Simulation summary

| compound | symmetry | case | theory | density of states N(E) averaged over approximately EF ± 0.2 eV [states/eV per atom] |
|---|---|---|---|---|
| trigonal zirconium vanadium indium carbide Zr3VIn2C2(11-20) slab | P3m1, #156 | 4.9 Å thick layer | DFT-LDA | 0.767 |